Computed values

OH-terminated α-cristobalite SiO2(101) bearing 4.9 single Si–OH groups per square nanometer, C atom (in C8H19HfN2; bonded to 2 H, N and C; one of 3 alike) of the adsorbed product of the step O-Hf(NEt2)3* → O-Hf(NEt2)(NEtCHMe)* + HNEt2 (earlier: Hf(NEt2)4 binds at O-H and loses NEt2 as HNEt2), coverage = 0.61/nm2; r²SCAN on r²SCAN+rVV10 geometries (remark: the product may have lower forms); initial-state Bader charge of C (no core hole): 0.35 e; net Bader charge of the core-ionized carbon atom, core-hole charge included: -0.73 e; extra electrons in the adsorbate's Bader volumes with the core hole relative to the ground state (overestimate of charge transfer): 0.11; peak-to-peak variation of the initial-state carbon 1s shift among like atoms: 0.34 eV
hydroxylated monoclinic HfO2(-111), with 2.3 terminal OH and 2.3 bridging OH per nm², C atom (bonded to 3 H and O; one of 3 alike) of intact adsorbed Si(nPr)(OMe)3, coverage 0.76 per nm²; r²SCAN on r²SCAN+rVV10 geometries; initial-state Bader charge of C (no core hole): 0.42 e; net Bader charge of the core-ionized carbon atom, core-hole charge included: -0.59 e; extra electrons in the adsorbate's Bader volumes with the core hole relative to the ground state (overestimate of charge transfer): 0.15; peak-to-peak variation of the initial-state carbon 1s shift among like atoms: 0.25 eV
bare Mo(110), C atom (in C4H9S; bonded to 3 H and C) of reacted BuSH (split into C4H9S (on Mo) and H (on Mo)), coverage 0.89 per nm²; r²SCAN on r²SCAN+rVV10 geometries (remark: other products may be lower; the hole is probably overscreened in this small cell); net Bader charge of the core-ionized carbon atom, core-hole charge included: -1.10 e; extra electrons in the adsorbate's Bader volumes with the core hole relative to the ground state (overestimate of charge transfer): 0.35
pristine Ru(0001), C atom (in C8H10O2Ru; bonded to 3 H and C; one of 2 alike) of the adsorbed product of the step Ru(dmbd)(CO)3 → Ru(dmbd)(CO)2* + CO* (dmbd = 2,3-dimethylbutadiene), coverage = 0.99/nm2; r²SCAN on r²SCAN+rVV10 geometries (remark: the product may have lower forms; a charge-transfer final state, so the main line may lie higher); net Bader charge of the core-ionized carbon atom, core-hole charge included: -1.14 e; extra electrons in the adsorbate's Bader volumes with the core hole relative to the ground state (overestimate of charge transfer): 0.79